Computed values

| formula | space group | system | theory | remark | result | measured |
|---|---|---|---|---|---|---|
| wurtzite ZnS | P6_3mc | 6 GPa | LDA | - | calculated min. direct gap 2.250 eV | ZnS (2H, P63mc) at ambient pressure: band gap 3.91 eV (2 K, gap at Gamma) |
| KAgPbF6 | P312 | - | PBEsol | - | VRH shear modulus G 7.54 GPa; Young's modulus E in the Hill approximation 20.25 GPa; elastic stiffness coefficient c11 42.87 GPa; elastic stiffness coefficient c12 29.99 GPa; elastic stiffness coefficient c13 15.39 GPa | - |
| monoclinic Ag1 Ba2 Cd2 Cu1 S5 | Cm | - | PBEsol | - | calculated min. direct gap 1.050 eV | - |
| Al2SSe2 | I41md | - | PBEsol | - | average volume per atom 27 Å3/atom | - |
| orthorhombic Mn1 P1 Se1 | Pmn2_1 | - | MACE-MPA-0 (machine-learned potential) | doubtful: it relaxed to a cell whose proportions differ from the given one's by over 8%; without LO-TO splitting | highest optical phonon frequency at Γ 271 cm^-1 | - |
| SnGeO4 | I-4m2 | -2.4% biaxial strain in the (001) plane | r²SCAN | - | average volume per atom 12 Å3/atom | - |
| monoclinic Sb2 Sn2 Sr1 | C2/m | - | r2SCAN50 | - | average volume per atom 32 Å3/atom | - |
| tetragonal F5 K4 Tl1 | I4 | - | PET-MAD-S 1.6 (machine-learned potential) | - | heat of formation -2.7 eV per atom | - |
| trigonal Br6 Cs1 Li1 Sn1 | P312 | - | PBEsol+D3(BJ) | - | average volume per atom 35 Å3/atom | - |
| Cd2GeSe4 | I-4 | - | HLE17 | doubtful | orientationally averaged effective hole mass (harmonic average) 0.485 m₀ | - |
| cubic C1 In1 Ni3 | Pm-3m | - | SevenNet-l3i5 (machine-learned potential) | - | VRH shear modulus G 50.88 GPa; Young's modulus E in the Hill approximation 140.1 GPa; elastic stiffness coefficient c11 317.4 GPa; elastic stiffness coefficient c12 126.5 GPa; elastic stiffness coefficient c44 32.47 GPa; Poisson's ratio νH in the Hill approximation 0.377 | - |
| LaIn2Al2 | I4/mmm | - | vdW-DF3-opt2 | - | heat of formation -0.2 eV per atom | - |